BaSnS$_{2}$ [Cc, No. 9]
functional: HSE06
calculated band gap E$_{g}$: 2.3 eV
observed: BaSnS2 (monoclinic, P21/c): band gap 2.4 eV

RhSbAs [P2$_{1}$/c, No. 14]
functional: HSE06
calculated band gap E$_{g}$: 0.6 eV
observed: band gap 0.4 eV (ceramic, 300 to 500 K, approximate thermal gap, sintered sample, resistivity vs temperature)

Tl$_{2}$SeI$_{2}$Br$_{4}$ [I4/m, No. 87]
functional: HSE06
calculated band gap E$_{g}$: 2.0 eV

BeIBr [Cmmm, No. 65]
functional: HSE06
calculated band gap E$_{g}$: 5.0 eV

Na$_{3}$LuTiO$_{5}$ [C2, No. 5]
functional: DD-r2SCANH with spin-orbit coupling
calculated band gap E$_{g}$: 6.2 eV

HfBr$_{2}$F$_{2}$ [I4/mmm, No. 139]
functional: HSE06
calculated band gap E$_{g}$: 3.8 eV

LiSH [Cc, No. 9]
functional: TASK
calculated band gap E$_{g}$: 5.2 eV

YPtAs [P63/mmc]
functional: r2SCAN+rVV10
calculated band gap E$_{g}$: 0.0 eV

Nd2Ti2O5Se2 [C2/m]
functional: r2SCAN
remark: 4f levels left out
calculated band gap E$_{g}$: 1.0 eV

CsGeI$_{3}$ [R3m, No. 160], start: r²SCAN
functional: GW (G0W0@r2SCAN)
calculated band gap E$_{g}$: 1.4 eV
observed: band gap 1.63 eV

Ag$_{3}$TaTe$_{4}$ [P-43m, No. 215]
functional: HSE06
calculated band gap E$_{g}$: 1.9 eV

KPaO3 [Pm-3m]
functional: HSE06
calculated band gap E$_{g}$: 5.0 eV